First-principles data

B2 CoGa, gallium-site indium, substitution level 1/16
functional: SevenNet-l3i5 (machine-learned potential)
ΔE_sub: 1.10 eV

orthorhombic Ru2CoAl3 (space group #69), aluminum-site platinum (next to 2 Co and 6 Ru), substitution level 1/12
functional: DFT (LDA)
remark: doubtful: it includes the strain energy of another functional's geometry
ΔE_sub: 1.62 eV

akimotoite (MgSiO3) (space group #148), oxygen-site carbon, substitution level 1/42
functional: DFT-PBEsol
remark: doubtful: the cell isn't fully relaxed
ΔE_sub: 9.39 eV

tetragonal K3ZnF6 (space group #87), potassium-site strontium (8-fold site), substitution level 1/9
functional: r2SCAN+D3(BJ)-ATM+SOC
ΔE_sub: -5.89 eV